DFT results

r²SCAN predicts that ScTc₂ in No. 139 has a magnetic moment of 0.00 μB/atom. r²SCAN gives HfTi₄W₃ in No. 166 a ΔHf of 0.04 eV atom⁻¹. r2SCAN+rVV10 gives Pt₃AuIn₇Sn in No. 160 a shear modulus of elasticity of 31 GPa and an E of 84 GPa. strained cells' stresses (r2SCAN+rVV10) gives NiGeS in No. 198 (temperature: 600, bands: hse06, carriers: holes, doping: 19) a longitudinal modulus used as AMSET input of 248 GPa. HSE06 predicts that Al₇BN₈ in No. 8 has a theoretical energy gap of 5.06 eV. r²SCAN gives ScTiCN in No. 123 (spin-orbit: if heavy) a phonon-limited resistivity at room temperature along the most conductive direction (r2SCAN, with any spin-orbit correction) of 33.84 μΩ cm, a r2SCAN electrical resistivity anisotropy ratio (max/min, including any SOC correction) of 1.13, a phonon-limited resistivity at 77 K from the Ziman formula (r2SCAN, including any spin-orbit correction) of 1.41 μΩ cm, a temperature coefficient of the phonon-limited resistivity at room temperature of 0.498 % per K, an electron Drude lifetime τD at room temperature from r2SCAN, with spin–orbit correction if any of 21.4 fs and a plasma frequency ωp (r²SCAN, with any spin-orbit correction) of 2.55 eV. r2SCAN+rVV10 predicts that LiNiAl₂ in No. 225 has a ΔHf of -0.47 eV atom⁻¹. HSE06 gives CaSnO₃ (calcium metastannate) in No. 62 an aa component of the lattice thermal conductivity tensor at room temperature (phonon Boltzmann equation, DFT-HSE06) of 6.27 W/m-K, a bb component of the lattice thermal conductivity tensor at room temperature (BTE with HSE06 force constants) of 6.93 W/m-K, a κL along c at room temperature (HSE06, phonon BTE) of 6.80 W/m-K, a MFP below which phonons contribute 50% of κ_lat at room temperature (HSE06, BTE) of 37.6 nm, an average lattice thermal conductivity without isotope scattering at room temperature from the Boltzmann transport equation using HSE06 of 6.73 W/m-K and a four-phonon scattering rate normalized to the total rate for heat-carrying phonons at room temperature (BTE at the HSE06 level) of 13.1 %. In experiments on it, the thermal conductivity is 0.0327 W/(cm K) (318.7 K, specimen density 5.08 g/cm3, 0.57% water absorption) and the thermal conductivity is 0.0327 W/(cm K) (ceramic, 318.7 K, sample density 5.08 g/cm3, water absorption 0.57%, longitudinal heat flow). r²SCAN gives TiTa₁₀Nb₃C₇ in No. 143 a ΔHf of -0.68 eV atom⁻¹. HSE06 gives SrPt₄As₆ in No. 148 a theoretical energy gap of 0.79 eV. r²SCAN predicts that BaSrSn in No. 62 (temperature: 300) has a max. principal κL (300 K, BTE, r2SCAN) of 1.11 W/m-K, a directionally averaged lattice thermal conductivity κl at room temperature for a monoisotopic composition (Peierls–Boltzmann equation, r2SCAN) of 1.05 W/m-K, a four-phonon contribution to the total scattering rate of heat-carrying phonons at room temperature (BTE, r2SCAN) of 10.5 %, a Λ50 at room temperature (phonon BTE, r2SCAN) of 15.2 nm, a lattice thermal conductivity along the a axis at room temperature from the Boltzmann transport equation with r2SCAN of 0.91 W/m-K and a lattice thermal conductivity along the b axis at room temperature (BTE, r2SCAN) of 1.10 W/m-K. r2SCAN, at 300 K with vibrations gives YTa3O9 in P21/m an equilibrium volume at room temperature (r2SCAN + phonons) of 12.49 Å³ per atom. r2SCAN+rVV10 gives CsSbTe₄ in No. 14 (temperature: 300) a max. principal κL (300 K, BTE, r2SCAN) of 0.62 W/m-K, a directionally averaged lattice thermal conductivity κl at room temperature for a monoisotopic composition (Peierls–Boltzmann equation, r2SCAN) of 0.43 W/m-K, a four-phonon contribution to the total scattering rate of heat-carrying phonons at room temperature (BTE, r2SCAN) of 11.0 %, a Λ50 at room temperature (phonon BTE, r2SCAN) of 6.2 nm, a lattice thermal conductivity along the a axis at room temperature from the Boltzmann transport equation with r2SCAN of 0.61 W/m-K and a lattice thermal conductivity along the b axis at room temperature (BTE, r2SCAN) of 0.24 W/m-K. r²SCAN gives the (01-12) surface of Mg6Sn2Sb in P-3m1 a surface formation energy of 0.44 J m-2. HSE06 gives Mg₂In₄Se₃S₅ in No. 8 a theoretical energy gap of 1.45 eV. TASK predicts that CuSc₂InS₄ in No. 160 has a theoretical TASK band gap indirectness (E_dir − Eg) of 0.52 eV. AMSET without the carriers' screening of phonons (r2SCAN's bands fitted to HSE06's, with spin-orbit coupling) predicts that Ti3Co2Cu2Sb4 in P-4m2 (temperature: 300, bands: hse06, carriers: electrons, doping: 19) has a μn at room temperature from AMSET of 112 cm²/(V s), a μe (AMSET, 300 K, second-best axis) of 110 cm²/(V s), a Fröhlich scattering fraction for electrons in the impurity-free crystal at room temperature of 91 %, a polar optical phonon scattering rate of electrons in the pure crystal at room temperature of 15.5 per ps, a μe (n = 10¹⁹ cm⁻³, 300 K, AMSET) of 75 cm²/(V s) and an electrical conductivity at an electron concentration of 10¹⁹ cm⁻³ and 300 K (AMSET) of 120 S/cm. r2SCAN+rVV10, for the best-conducting or the mean polarisation predicts that KSc₂ZrO₂N₂ in No. 166 has a photon energy at which the interband ε2 reaches 1 for the best-conducting or the mean polarization of 1.60 eV and a lowest plasmon resonance energy (max-conductivity or avg. polarization) of 1.54 eV. r²SCAN gives PdCdAs in No. 216 a magnetic moment of 0.00 μB/atom. r²SCAN predicts that SrSnF4 in P4/nmm has a theoretical energy gap of 3.94 eV. r²SCAN gives Ta₇Mo₂Ga₃ in No. 131 a ΔHf of -0.15 eV atom⁻¹. r²SCAN predicts that Cu₁₂Be₃Si₄ in No. 220 has a degree of current spin polarization (negative when minority-spin dominated) of 0.00 %, a minimum plasma frequency over all directions of 3.77 eV, a largest plasma energy ħω_p along any direction of 3.77 eV, a resistivity–mean free path product of 23.4 10⁻¹⁶ Ω m², a resistivity–mean free path product along the most favorable axis of 23.4 10⁻¹⁶ Ω m² and a ρ0λ along the worst transport axis of 23.4 10⁻¹⁶ Ω m². r²SCAN gives AgCdZn₂ in No. 31 a theoretical density of 8.79 g/cc, a cohesive energy (E_coh) of 1.72 eV atom⁻¹ and a D(EF) of 0.239 per eV per atom. r2SCAN+rVV10 gives the (121) surface of AgTe in Pbca a surface formation energy of 0.43 J m-2.